Si(100)-(2×1):F with one F per dimer atom, etch step F2(g) → F (on a further Si) + F (on the site's neighbour Ge and the site's own Si), with the surface's Ge-Si (the named bond) parted (the first reaction of F2 near the Si-Ge back bond of (*Ge)2(*GeF)SiF; Ge in place of three of the site's Si neighbours), 1.18 nm² cell by r2SCAN+rVV10 → zero-point correction to the adsorption energy before reaction 0.03 eV, zero-point correction to the reaction energy (from the separated reactants to the product) 0.05 eV
bare InN(11-20), reaction Mg(C5H5)2(g) → MgC5H5* + C5H5* (dissociative adsorption; MgC5H5 goes to the N atom and C5H5 to the In atom) at two top atoms that face each other across a trough (bare In and bare N), 1.40 nm² cell by r2SCAN+rVV10 → zero-point correction to the adsorption energy before reaction 0.00 eV, zero-point correction to the reaction energy (from the separated reactants to the product) -0.05 eV
hydroxylated wurtzite ZnO(0001), with 5.6 bridging OH per nm², reaction O-H* + In(acac)3 → O-In(acac)2* + Hacac (first ligand exchange), 1.08 nm² cell by r2SCAN+rVV10 (remark: a bond of the adsorbed molecule has already changed; the polar slab has an unscreened field) → zero-point correction to the adsorption energy before reaction 0.03 eV
OH-functionalized amorphous HfO2 (6.7 groups/nm²), reaction O-H* + AlMe2Cl → O-AlMeCl* + CH4 (first ligand exchange), 1.19 nm² cell by r2SCAN+rVV10 (remark: includes a rearrangement of the surface; one patch of a glass that a learned potential made; other bonds change too) → zero-point correction to the adsorption energy before reaction 0.08 eV